[r²SCAN+rVV10] Zr4S3Se2Te3 (P3m1): D(E) averaged from about 0.4 eV below to about 0.4 eV above EF = 0.395 states/eV per atom
[r2SCAN] LaTaNbRu3 (I4/mmm): D(E) averaged from about 0.4 eV below to about 0.4 eV above EF = 0.576 states/eV per atom, highest Γ-point phonon frequency of the simulation cell = 253.4 cm-1
[MS-B86bl] Ag2Pd2AuSn (P1): D(E) averaged from about 0.4 eV below to about 0.4 eV above EF = 0.331 states/eV per atom, energy relative to the composition-weighted average of Ag4AuSn and Pd4AuSn in their C2 forms = -23.14 meV atom⁻¹
[r²SCAN+D3(BJ)-ATM] In5B2NSb6 (R3m): D(E) averaged from about 0.4 eV below to about 0.4 eV above EF = 0.184 states/eV per atom
[vdW-DF-C09] NbPd2 (C2/m): D(E) averaged from about 0.4 eV below to about 0.4 eV above EF = 0.623 states/eV per atom
[r²SCAN+SOC] BaRu2P2 (Fmmm): D(E) averaged from about 0.4 eV below to about 0.4 eV above EF = 0.326 states/eV per atom
[HSE03] Nb4Rh4Sn3Sb (P-43m), +0.5% biaxial strain in the (111) plane: D(E) averaged from about 0.4 eV below to about 0.4 eV above EF = 0.773 states/eV per atom, strain energy Es = 0.828 meV atom⁻¹, half-trace of the in-plane stress tensor (compression negative) = 1.342 GPa
[r2SCAN] Ba2Rh2Si5Ge (Amm2): D(E) averaged from about 0.4 eV below to about 0.4 eV above EF = 0.384 states/eV per atom, highest Γ-point phonon frequency of the simulation cell = 339.2 cm-1, energy relative to the composition-weighted average of BaRhGe3 and BaRhSi3 in their I4mm forms = -9.451 meV atom⁻¹